r2SCAN run on N31 P1 Sr24 W8 in Cm, #8, (010)-oriented surface (remark: perhaps lowered by a distortion) finished: surface energy = 1.10 J/m2